DFT results

Compound & Symmetry & System & Functional & Result \\
\hline
α-cristobalite SiO$_{2}$(101) surface with 4.9 single silanol groups per nm² & - & band of the Si-O stretch of OH bonded to Si (mixed with the bend of OH bonded to Si; motion of the slab's own bonds; the higher in wavenumber of 2 such; one mode per cell) at the reacting site before the step O-SiMe3* + SiH(NMe2)3 → O-SiH(NMe2)2* + SiMe3(NMe2) (earlier: SiMe3(NMe2) binds at O-H and loses NMe2 as HNMe2), slab model with a cell area of 1.6 nm² & r2SCAN+rVV10 & mean bond length ⟨r⟩ of the stretching bonds 1.630 Å; Cartesian harmonic force constant k coupling the two atoms along their bond 26.3 eV/Å²; relative weight of the specified vibration in the band 51 % \\
monoclinic HfO2 & P21/c & Pd on Hf's site, charge +2, spin 1, about C1 symmetry, nucleus: O with 3 Hf at 2.03 to 2.19 Å, 2.7 Å from the atom with the most spin & HSE & ¹⁷O A$_{iso}$ -6.20 MHz; uniaxial hyperfine constant b of the oxygen-17 nucleus (A∥ = a + 2b) -5.54 MHz; ¹⁷O quadrupolar coupling constant C$_{Q}$ -1.54 MHz; electric field gradient asymmetry parameter 0.88; ∫(ρ↑ − ρ↓) dV over the atom's Voronoi cell 0.066 electrons; integrated s spin density inside the atomic PAW sphere 0.002 electrons \\